Simulation summary

Task: estimate the HSE06//r2SCAN+rVV10 result for the removal of one surface atom as SiO(g) on initially bare 4H-SiC(11-20), after adsorbing 7.5 O per nm² (1.07 nm² cell) (remark: not checked against measurements; a rebuilt layer, which a real surface needn't reach; an upper bound).
Answer: E_removal (easiest site found, any ligands from the surface) 5.48 eV

Q: What does r2SCAN+rVV10 give for H-terminated diamond(100)-(2×1), one H per dimer atom, at an adsorbed HCl density of 1.0 per nm² (cell area 1.01 nm²) (remark: a rebuilt layer, which a real surface needn't reach)?
A: The average Bader charge on added H atoms coordinated to 1 C is 0.00 e and the average H-C distance for added H with 1 bonded C neighbors is 1.073 Å.

Q: What does CCSD(T)//ωB97X-D3(BJ) give for the gas-phase ion-pair formation e⁻ + MoCl2(PMe3) → MoCl(PMe3)⁺ + Cl⁻ + e⁻ (remark: not checked against measurements)?
A: The E_th (thermochemical, 0 K) is 7.04 eV.

Q: What does HISS give for Hg substituting for Ti (Hg_Ti) in rutile titanium(IV) oxide (total magnetic moment 1 μB for q = -1 and 0 μB for q = -2) (remark: one charge is never the lowest (negative U); depends on the cell's size; such values missed their lab check)?
A: The vertical emission energy for radiative capture of an electron by the defect in charge state -1 is 1.93 eV and the vertical photoionization energy for electron emission from charge state -2 is 4.00 eV.

Q: What does LAK on r2SCAN geometries give for an O atom (bonded to 3 Ga; 3.51 Å from the defect) at interstitial H (charge -1; as a hydroxyl; nearest metals Ga at 2.3 Å, Ga at 2.8 Å, Ga at 2.8 Å, Ga at 2.8 Å and Ga at 3.2 Å) in a-InGaO (In:Ga = 1:5) (remark: such values missed their lab check; a learned potential made the glass; the structure isn't a minimum in HSE06; metals trap two of the electrons, and in HSE06 such forms are almost never as stable as charge +1)?
A: The C_Q(¹⁷O) is 4.04 MHz.

Task: estimate the rev-vdW-DF2//r2SCAN+rVV10 result for the etch step *TaOF + *F → TaOF2(g) (the Ta is an adatom, and takes F from the terrace) on Ta(110) whose terrace holds 3.3 F atoms per nm² (cell area 1.23 nm²) (remark: not checked against measurements; its electronic state is in doubt; the open-shell product is less sure).
Answer: ΔE to the separated products 4.61 eV and E_des(product) 3.78 eV

Q: What does DFT-HSE06 give for a single P-for-S substitution in a freestanding 2H-MoS₂ monolayer strained in plane to ε_xx = ε_yy = −2% (remark: such values missed their lab check)?
A: The acceptor ionization energy (0/−1) is 0.62 eV, the trap depth E_c − E_t (0/−1) is 1.88 eV and the vacuum-referenced (0/-1) charge transition level is -5.67 eV.

Q: What does DFT-r2SCAN give for an O atom (bonded to 3 In and 1 Zn; to 2 In and 1 Zn without the defect; 2.60 Å from the defect) at an O vacancy holding one H (charge +1; as H on metal; the missing O was bonded to 3 In and 1 Zn; nearest metals Zn at 2.0 Å, In at 2.1 Å, In at 2.2 Å, In at 2.8 Å and In at 3.5 Å) in a-InZnO (In:Zn = 2:1) (remark: such values missed their lab check; a learned potential made the glass)?
A: The C_Q(¹⁷O) is 3.14 MHz and the quadrupolar asymmetry is 0.71.

Q: What does ωB97X-D3(BJ) give for gaseous Hf(SiCl(OSiH3)2)Cl3?
A: The molecular dipole moment is 3.37 D.

Task: estimate the result of a mean-field microkinetic model on r2SCAN+rVV10//rev-vdW-DF2 (worse than guessing on published processes) for thermal ALD MoSi₂ from Mo(CO)₆ + SiH₄ (in that order) on Mo/Si-terminated tetragonal MoSi₂(110) (doses: 10 Pa for 2 s then 100 Pa for 10 s, with 5 s purges) (remark: this model missed its lab check; growth from the precursor alone may be false; the model has no sink for the precursor's carbon, so any that stays limits growth; no growth of MoSi2, with solid SiC favoured; that may be false, as this functional puts deposition too far uphill).
Answer: net growth per cycle of molybdenum at a deposition temperature of 100 °C 0.00 atoms/nm² and net growth per cycle of silicon at a deposition temperature of 100 °C 0.00 atoms/nm²

Q: What does r2SCAN-D4/SMD//B3LYP-D4 give for F⁻ attack on the Si-Si bond of SiH₃-SiH₃ in aqueous solution (silicon cluster model) (no additional explicit waters, 1 M etchant, associative pathway) (remark: this method missed its lab check; rough, as its top isn't a saddle; with so few waters the barrier may be far off)?
A: The activation free energy at 25 °C (largest rise from the reactants or any earlier minimum) is 42.3 kJ mol⁻¹ and the log10 of the per-bond transition state theory rate in s⁻¹ at 25 °C in 1 M etchant is 5.4.

Q: What does HSE06 on r2SCAN geometries give for Si-doped AlN (P63mc, 2.78% of Al sites substituted, 1.3×10²¹ cm⁻³) (neutral dopant array, unrelaxed cell (undoped r2SCAN lattice), site symmetry m, SOC off) (remark: not checked against measurements; another form is close in energy, and other methods may prefer it)?
A: The total spin moment per impurity is 1 μB, the atom-resolved magnetic moment M(Si) is 0.11 μB and the local magnetic moment on the neighbors of Si is 0.13 μB.

Q: What does DFT-r2SCAN give for vacancy-mediated migration of Si in AuAl₂ (gold dialuminide) (Fm3̄m, cubic) (substitutional on the Al site, paired with V_Al)?
A: The q_Bader(Si) at the transition state is 0.43 e, the Si magnetic moment at the saddle point is 0 μB, the defect relaxation volume in the saddle-point configuration is 0.0 Å³, the nearest silicon-gold distance at the transition state is 2.39 Å and the nearest silicon-aluminum distance at the transition state is 2.95 Å.

Task: estimate the r2SCAN with semicore states result for an O atom (bonded to 4 Zn at 1.98 to 2.05 Å) in amorphous Ga-Zn oxide (Ga:Zn = 1:5) (defect-free, quenched sample 6) (remark: such values missed their lab check; a learned potential made the glass).
Answer: C_Q(¹⁷O) 1.81 MHz

Q: What does DFT-PBEsol give for C diffusion along the coincidence interface of Cu(111) with Ta-terminated WC-type TaN(0001) (matched at 4:3 surface cells, rotated by 30°, TaN strained by -0.6% and -0.6%) (remark: the same calculation in r2SCAN missed its lab check; an idealized interface; some host atoms leave their sites in the lowest form)?
A: The total activation energy for diffusion along [1̄01] is 0.39 eV, the total activation energy for diffusion along [12̄1] is 0.39 eV, the change in diffusion activation energy from bulk to boundary (direction of lowest activation energy) is -0.81 eV and the activation energy in the easiest direction minus the bulk value, plus the segregation energy is -2.76 eV.

Q: What does HSE06-D3(BJ)//r2SCAN+rVV10 give for the etch step (*O)3Si(CH3) + OH(g) → (*O)3Si(CH2•) + H2O(g) (OH• taking H) on α-cristobalite SiO₂(101) at a single-silanol coverage of 4.9 groups/nm² (in-plane cell area of 1.63 nm²) (remark: not checked against measurements)?
A: The adsorption energy E_ads before reaction (negative = exothermic) is -0.49 eV, the ΔE (separated reactants → separated products) is -0.65 eV, the ΔE_rxn from isolated reactants to adsorbed products (before desorption) is -1.28 eV and the E_des of the gaseous product is 0.62 eV.

Q: What does harmonic transition-state theory on optB88-vdW//rev-vdW-DF2 give for the AlH(CH₃)₂Cl* → Al(CH₃)₂Cl* + H* step on the (001) face of Al/Cu-terminated η2-CuAl, indexed with b < c < a (remark: the same calculation in rev-vdW-DF2 missed its lab check on barriers)?
A: The log₁₀ of the forward rate constant k_f (s⁻¹) at 200 °C is 5.9, the log₁₀ of the forward rate constant k_f (s⁻¹) at 300 °C is 6.9, the log₁₀ of the forward rate constant k_f (s⁻¹) at 400 °C is 7.7 and the log10 of the reverse rate constant in s⁻¹ at 300 °C, per site at unit coverages is 8.4.

Task: estimate the LAK on r2SCAN geometries result for an O atom (bonded to 3 Ga; 3.30 Å from the defect) at an O vacancy (charge +2; the missing O was bonded to 2 Ga and 2 Zn; nearest metals Ga at 2.1 Å, Ga at 2.3 Å, Zn at 2.4 Å, Zn at 2.7 Å and Ga at 3.6 Å) in a-GaZnO (Ga:Zn = 2:1) (remark: such values missed their lab check; a learned potential made the glass).
Answer: C_Q(¹⁷O) 5.10 MHz

Q: What does HSE06 on r2SCAN geometries give for an O atom (bonded to 1 In and 2 Ga; 3.17 Å from the defect) at interstitial H (charge -1; as a hydroxyl; nearest metals Ga at 2.5 Å, Ga at 2.6 Å, In at 2.9 Å, In at 3.1 Å and Ga at 3.3 Å) in a-InGaO (In:Ga = 1:2) (remark: such values missed their lab check; a learned potential made the glass; it may ionize in a larger cell; metals trap two of the electrons, and in HSE06 such forms are almost never as stable as charge +1)?
A: The C_Q(¹⁷O) is 5.90 MHz.

Task: estimate the optB88-vdW//rev-vdW-DF2 result for the overall deposition reaction Co(CO)₃(NO)(g) + 2 SiH₂I₂(g) → CoSi₂(s) + 3 CO(g) + NO(g) + 4 HI(g) (remark: this method missed its lab check, putting depositions too far uphill).
Answer: electronic contribution to the reaction energy 5.02 eV, reaction free energy at 200 °C with each gas at 1 bar 1.61 eV, reaction free energy at 300 °C with each gas at 1 bar 0.98 eV and reaction free energy at 400 °C with each gas at 1 bar 0.35 eV

Task: estimate the HSE06 on r2SCAN geometries result for Cd-doped 3C-SiC (F-43m) with 6.25% of the Si sites substituted (3.0×10²¹ cm⁻³) (periodically doped with neutral impurities, r2SCAN cell parameters from before doping, excluding SOC) (remark: not checked against measurements).
Answer: computed undoped band-gap energy E_g0 2.223 eV

Q: What does rev-vdW-DF2 give for a bilayer of BiTeCl (Cl-Bi-Te from the bottom) on BiTeCl (Te-Bi-Cl from the bottom) sliding from AbC AcB to AbC BaC stacking (sites lettered from the bottom, anions in capitals) (remark: the same calculation in r2SCAN+rVV10 missed its lab check; sensitive to the choice of valence shells)?
A: The shear domain wall width (Frenkel-Kontorova model) is 2.63 nm.

Task: estimate the r2SCAN-D4//ωB97X-D3(BJ) result for the reactant complex of the gas-phase ligand exchange TaH3Cp2 + Zn(C2H5)2 → TaH2(C2H5)Cp2 + ZnH(C2H5) (singlet) (remark: not checked against measurements).
Answer: relative enthalpy at 298 K (vs. separated reactants) -49.4 kJ mol⁻¹

Q: What does PBE0-D3(BJ) on r2SCAN+rVV10 geometries give for the reaction Al-O + NH3 → Al-NH2 + H-O of one molecule with one Al-O bond in a-LaAlO₃ (at one 1.78 Å bond of the attacked AlO4 unit, selected for low transition-state energy, the leaving O bound to 2 Al and 2 La at 99°, 109° and 136° from the bond) (remark: not checked against measurements; a learned potential made the glass; other bonds change too; the search is unsure in glasses with a metal; includes a lasting rearrangement of the glass)?
A: The initial-state energy (molecule next to the bond) referenced to the free gas and the bare glass is 0.04 eV.